Task: estimate the optB88-vdW result for a neutral Ta vacancy (site 3 of 3) in Ta3NbS8 in Pmm2 (24-atom cell) (remark: doubtful).
Answer: density of states within about 0.4 eV of the Fermi energy 0.610 states/eV per atom

Q: What does rSCAN give for the point defect Au_Co^0 in As2AuCo in #164 (cell size N_atoms = 36)?
A: The density of states within about 0.4 eV of the Fermi energy is 0.588 states/eV per atom.

Task: estimate the PBE result for Au3Pd in #225.
Answer: density of states within about 0.4 eV of the Fermi energy 0.327 states/eV per atom

Task: estimate the AM05 result for Ge3Sn in #156.
Answer: density of states within about 0.4 eV of the Fermi energy 0.124 states/eV per atom

Task: estimate the PBE result for ReS2Se2W in #6.
Answer: density of states within about 0.4 eV of the Fermi energy 0.392 states/eV per atom

Q: What does PBE give for the point defect Sn_Ge in GeSiW in #65 (dopant: Sn, 12.5%)?
A: The density of states within about 0.4 eV of the Fermi energy is 0.199 states/eV per atom.

Q: What does r²SCAN give for the point defect Ni_Fe (12-fold site) in AsFe2 in #129 (on 1 of 16 sublattice sites)?
A: The density of states within about 0.4 eV of the Fermi energy is 0.791 states/eV per atom, the spin polarisation near the Fermi level is -35.40 %, the net spin magnetic moment per cell is 37.11 Bohr magnetons and the largest atomic spin magnetic moment is 2.789 Bohr magnetons.

Task: estimate the r²SCAN result for the point defect Al_Co^0 (6-fold site) in Al5Co2 in #194 (cell size N_atoms = 28).
Answer: density of states within about 0.4 eV of the Fermi energy 0.305 states/eV per atom

Q: What does GFN1-xTB (tight binding) give for the point defect Se_S^0 (site 3 of 7) in Mo3S7SeV in #8 (cell size N_atoms = 24) (remark: doubtful: it relaxed to a cell whose proportions differ from the given one's by over 8%)?
A: The density of states within about 0.4 eV of the Fermi energy is 0.428 states/eV per atom.

Q: What does r²SCAN give for a neutral Li vacancy in LiBa3N in P63/mmc (30-atom cell)?
A: The density of states within about 0.4 eV of the Fermi energy is 0.756 states/eV per atom.

Task: estimate the PW91 result for FeB-type SiTi.
Answer: density of states within about 0.4 eV of the Fermi energy 0.406 states/eV per atom

Task: estimate the PBEsol result for the point defect N_O in cubic BaMoO3 (dopant: N, 8.33%).
Answer: density of states within about 0.4 eV of the Fermi energy 0.335 states/eV per atom

Q: What does r²SCAN give for the point defect Zn_Al in AlCNb2 MAX phase in #194 (on 1 of 8 sublattice sites)?
A: The density of states within about 0.4 eV of the Fermi energy is 0.354 states/eV per atom.

Q: What does rev-vdW-DF2 give for NiW in #123?
A: The density of states within about 0.4 eV of the Fermi energy is 0.877 states/eV per atom.

Q: What does PBEsol give for AsInMg10 in #38?
A: The density of states within about 0.4 eV of the Fermi energy is 0.401 states/eV per atom.

Task: estimate the PBEsol result for Nb5Te4 in I4/m.
Answer: density of states within about 0.4 eV of the Fermi energy 0.617 states/eV per atom

Task: estimate the PBEsol result for AgAu3Pt in #1.
Answer: density of states within about 0.4 eV of the Fermi energy 0.347 states/eV per atom and ΔH_mix relative to Au4Ag (C2/m) and Pt4Ag (C2/m) 9.369 meV/atom

Q: What does r²SCAN give for the point defect F_O (next to 1 Ti and 1 W) in O5TiW in #31 (dopant: F, 5%)?
A: The density of states within about 0.4 eV of the Fermi energy is 0.102 states/eV per atom.

Task: estimate the revTPSS result for a neutral Ta vacancy in TaNb2N3 in P-62m (36-atom cell).
Answer: density of states within about 0.4 eV of the Fermi energy 0.209 states/eV per atom

Task: estimate the PBEsol result for SrPdPt4 in P-6m2.
Answer: density of states within about 0.4 eV of the Fermi energy 0.681 states/eV per atom and ΔH_mix relative to SrPt5 (P6/mmm) and SrPd5 (P6/mmm) -29.42 meV/atom

Task: estimate the PBE result for Lu3Sc5Te in #189.
Answer: density of states within about 0.4 eV of the Fermi energy 1.205 states/eV per atom, highest phonon frequency at q = 0 for the cell used in the calculation 217.4 1/cm and ΔH_mix relative to Lu8Te (P-62m) and Sc8Te (P-62m) 0.123 meV/atom

Task: estimate the optB88-vdW result for the point defect P_S in AuSTa5 in #216 (on 1 of 4 sublattice sites).
Answer: density of states within about 0.4 eV of the Fermi energy 0.601 states/eV per atom

Task: estimate the r²SCAN result for the point defect Ta_Zr in rock-salt CZr (on 1 of 16 sublattice sites).
Answer: density of states within about 0.4 eV of the Fermi energy 0.146 states/eV per atom

Task: estimate the PBE result for C3Ge2PbSi3Sn3 in #8.
Answer: density of states within about 0.4 eV of the Fermi energy 0.242 states/eV per atom

Q: What does r²SCAN give for the point defect Si_Al (next to 8 Al and 4 Mo) in Al6MoNb in #123 (on 1 of 24 sublattice sites)?
A: The density of states within about 0.4 eV of the Fermi energy is 0.335 states/eV per atom.

Task: estimate the PBE result for the point defect C_N in HfN2Zr in #187 (dopant: C, 5.56%).
Answer: density of states within about 0.4 eV of the Fermi energy 0.261 states/eV per atom

Task: estimate the PBE result for the point defect In_Ga (next to 6 Ga, 2 Hf and 4 Ti) in Ga4HfTi in #119 (on 1 of 16 sublattice sites).
Answer: density of states within about 0.4 eV of the Fermi energy 0.364 states/eV per atom

Task: estimate the LDA result for 1T-PtSe2 (ε_biaxial = -2%, strain plane (0001)).
Answer: density of states within about 0.4 eV of the Fermi energy 0.265 states/eV per atom

Q: What does PBE give for the point defect V_Mg^0 (site 2 of 3) in CaHfMg4 in #187 (cell size N_atoms = 36)?
A: The density of states within about 0.4 eV of the Fermi energy is 0.969 states/eV per atom.

Task: estimate the PBEsol result for PtTi2V in #225.
Answer: density of states within about 0.4 eV of the Fermi energy 0.933 states/eV per atom, spin polarisation near the Fermi level -33.78 % and largest atomic spin magnetic moment 0.790 Bohr magnetons

Q: What does PBE give for NbO4Ti in #14 (remark: doubtful)?
A: The density of states within about 0.4 eV of the Fermi energy is 0.538 states/eV per atom, the largest atomic spin magnetic moment is 0.001 Bohr magnetons and the spin polarisation near the Fermi level is 22.79 %.

Task: estimate the revPBE result for Al4CoCu2Ir in #99.
Answer: density of states within about 0.4 eV of the Fermi energy 0.295 states/eV per atom, spin polarisation near the Fermi level 7.21 % and largest atomic spin magnetic moment 0.709 Bohr magnetons